{"formula": "TiPt", "sg": "Pnma", "case": "(001) surface, 5.4 Å film", "xc": "TM", "work function [eV]": 4.2}
{"formula": "Y5SnSe4", "sg": "I4/m", "case": "I atom occupying a Se lattice site (ISe), substituted fraction x = 1/12", "xc": "DFT-PBEsol", "density of states within about 0.4 eV of the Fermi level [states/eV per atom]": 0.427}
{"formula": "CsKO2", "sg": "C2/c", "case": "Sr atom occupying a K lattice site (SrK), substituted fraction x = 1/8", "xc": "DFT-HSE06", "remark": "doubtful: a hybrid seldom loses a moment, so this one has probably kept a false state from its start", "computed widest gap near the Fermi level [eV]": 2.697, "computed gap between filled and empty levels [eV]": 0.000, "net spin moment of the cell [μB]": 0.000, "largest spin moment on one atom [μB]": 0.000}
{"formula": "BaPd4B", "sg": "Pnma", "case": "neutral Ba vacancy, 24-atom cell", "xc": "DFT-HSE06", "density of states within about 0.4 eV of the Fermi level [states/eV per atom]": 0.217}
{"formula": "BaScB2O6", "sg": "R-3", "case": "neutral interstitial Sc (Sc_i), 30-atom simulation cell, with respect to the elemental phases", "xc": "MACE-MPA-0 (machine-learned potential)", "formation energy [eV]": -7.6}
{"formula": "CsRu2As2", "sg": "I4/mmm", "xc": "DFT-PBEsol", "volume [Å³ per atom]": 23}
{"formula": "TiTaC", "sg": "R3m", "case": "Hf atom occupying a Ta lattice site (HfTa) (site 1 of 2), substituted fraction x = 1/8", "xc": "DFT-r2SCAN", "lattice constant a [Å]": 6.136, "lattice constant c [Å]": 15.04, "mean distance from the doped site to its 3 nearest neighbours [Å]": 2.260, "change in volume per atom [%]": 1.194}
{"formula": "Sr2LaInTe4", "sg": "P2/m", "case": "neutral La-on-Sr antisite (site 1 of 2), 32-atom cell, from the pure elements", "xc": "r2SCAN+D3(BJ)-ATM", "remark": "doubtful: it includes the strain energy of another functional's geometry", "formation energy [eV]": 0.2}
{"formula": "Mo3Pd13", "sg": "Amm2", "case": "neutral missing Mo atom (VMo) (next to 1 Mo and 11 Pd), 32-atom host supercell", "xc": "r2SCAN+rVV10+SOC", "density of states within about 0.4 eV of the Fermi level [states/eV per atom]": 0.931}
{"formula": "Na7Ag5Sb4O16", "sg": "P2", "xc": "DFT-HSE06", "formation energy [eV per atom]": -1.3}
{"formula": "MnFeGe", "sg": "Pnma", "case": "(100)-oriented surface, 12.8 Å thin film", "xc": "vdW-DF-cx", "remark": "doubtful: differences from other cells or methods may come from unequal k-meshes, smearings or other settings", "largest spin moment on one atom [μB]": 3.641}
{"formula": "MgZrNi2Bi2", "sg": "Fdd2", "case": "Nb atom occupying a Zr lattice site (NbZr), substituted fraction x = 1/4", "xc": "DFT-HSE06", "remark": "doubtful: it includes the strain energy of another functional's geometry", "substitution energy [eV]": 2.0}
{"formula": "V3Rh5", "sg": "Amm2", "xc": "DFT-r2SCAN", "remark": "doubtful: a missing or small moment may come from starting with too little spin, or none", "density of states within about 0.4 eV of the Fermi level [states/eV per atom]": 0.968}
{"formula": "ScCuHfSe4", "sg": "Imma", "xc": "SCAN+rVV10", "computed gap between filled and empty levels [eV]": 0.000}
{"formula": "BaLaTe2", "sg": "P63/mmc", "case": "neutral missing Ba atom (VBa), 32-atom simulation cell, with respect to the elemental phases", "xc": "DFT-PBEsol", "formation energy [eV]": 2.2}
{"formula": "Zr2TiS2Se4", "sg": "P3m1", "case": "neutral Se vacancy (site 2 of 4), 36-atom cell, from the pure elements", "xc": "DFT (LDA)", "remark": "doubtful: it includes the strain energy of another functional's geometry", "formation energy [eV]": 3.5}
{"formula": "IrGe4", "sg": "Ccce", "case": "(001) surface, 8.5 Å film", "xc": "DFT-PBEsol", "density of states within about 0.2 eV of the Fermi level [states/eV per atom]": 0.507}
{"formula": "IrPS3Se", "sg": "C2/m", "xc": "r2SCAN+D3(BJ)", "remark": "doubtful", "mean electron effective mass [electron masses]": 0.78}
{"formula": "RbMgIrCl6", "sg": "P312", "xc": "DFT-HSE06", "computed band gap [eV]": 3.8}
{"formula": "GeTe", "sg": "R-3m", "case": "nanosheet, 1 layer thick", "xc": "MS1", "ionization potential [eV]": 4.4}
{"formula": "SrCaTi2N4", "sg": "P4mm", "xc": "vdW-DF-cx", "computed widest gap near the Fermi level [eV]": 0.765, "computed gap between filled and empty levels [eV]": 0.765}
{"formula": "Zr3In2Al", "sg": "P4/mmm", "xc": "DFT-r2SCAN", "elastic constant C33 [GPa]": 156.8, "elastic constant C44 [GPa]": 85.86, "Poisson's ratio (Hill average)": 0.267, "longitudinal speed of sound in a polycrystal [km/s]": 5.066, "transverse speed of sound in a polycrystal [km/s]": 2.854, "elastic Debye temperature [K]": 342.4}
{"formula": "GaAlP2", "sg": "P21/m", "xc": "r2SCAN+D4", "volume [Å³ per atom]": 20}
{"formula": "MgLaPd2Zn", "sg": "I-4m2", "case": "neutral Mg-on-Zn antisite (MgZn), 25-atom host supercell", "xc": "DFT-HSE06", "density of states within about 0.4 eV of the Fermi level [states/eV per atom]": 0.413}
{"formula": "LaAlGeO5", "sg": "C2/c", "case": "F substituting for O (3-fold site), 1 in 20", "xc": "DFT-HSE06", "remark": "doubtful: it includes the strain energy of another functional's geometry", "substitution energy [eV]": 1.7}
{"formula": "Sr4HfO6", "sg": "R-3c", "case": "neutral H interstitial (H_i), 44-atom host supercell", "xc": "SOGGA11", "remark": "doubtful", "net spin moment of the cell [μB]": 0.999}
{"formula": "In4GaAs4Sb", "sg": "Imm2", "case": "neutral missing As atom (VAs) (site 2 of 4), 30-atom host supercell", "xc": "r2SCAN+D4", "remark": "doubtful", "net spin moment of the cell [μB]": 0.335, "largest spin moment on one atom [μB]": 0.036}
{"formula": "CdGa2SnO6", "sg": "C2/c", "case": "Bi atom occupying a Sn lattice site (BiSn), substituted fraction x = 1/4", "xc": "DFT-PBEsol", "remark": "doubtful: the moment doesn't fit the electron count, so bands are partly filled on this k-mesh", "net spin moment of the cell [μB]": 0.780, "largest spin moment on one atom [μB]": 0.148}
{"formula": "Sc6ZnBi2", "sg": "P-62m", "case": "(10-10)-oriented surface, 13.5 Å thin film", "xc": "DFT-r2SCAN", "work function [eV]": 3.4}
{"formula": "Sc3Co2Zn", "sg": "P4/mmm", "case": "(101)-oriented surface, 8.9 Å thin film", "xc": "DFT-r2SCAN", "surface energy [J/m²]": 2.0}
{"formula": "La3GeS2", "sg": "Immm", "case": "(001) surface, 12.5 Å film", "xc": "DFT-HSE06", "work function [eV]": 2.0}
{"formula": "InGa5P4As2", "sg": "Cm", "case": "Zn substituting for Ga (site 4 of 5), 1 in 15", "xc": "DFT-r2SCAN", "substitution energy [eV]": 0.9}